DFT results

Formula  System  Method  Remark  Result
initially clean Al(111) after adsorption of 10.9 H atoms per nm²  simulation cell with a 0.83 nm² cross-section parallel to the surface  RPBE//r2SCAN+rVV10  a rebuilt layer, which a real surface needn't reach; r2SCAN+rVV10 missed its lab check on level shifts  electron work function 4.11 eV; Δφ vs. the unmodified surface 0.09 eV
ZrO2 (polar orthorhombic Pca2₁) doped with Sc on 6.25% of the cation sublattice and charge-balanced by vacancies on 1.56% of O sites  epitaxially strained to the (001) plane of the polar phase at 0% biaxial strain, in its own lowest-energy orientation, single Zr30Sc2O63 SQS  GGA-PBEsol  not checked against measurements  pseudocubic short-axis length 5.050 angstrom; intermediate pseudocubic lattice parameter 5.081 angstrom; largest pseudocubic lattice parameter 5.246 angstrom
amorphous SiO2 film surface with an areal OH density of 4.1/nm²  bis(cyclopentadienyl)ruthenium adsorbed on a full inhibitor layer of bis(dimethylamino)dimethylsilane (bound by SiMe2(NMe2)2 + H* → SiC4H12N* + C2H7N; 2.1 per nm²), cell footprint 1.45 nm²  r2SCAN+rVV10  not checked against measurements; one patch of a glass that a learned potential made; the slab has a lower form  molecular E_ads, negative for exothermic adsorption -0.72 eV
gaseous V(NH2)3  name: triamidovanadium  ωB97M-V without VV10//ωB97X-D3(BJ)  -  magnitude of the dipole moment 0.53 D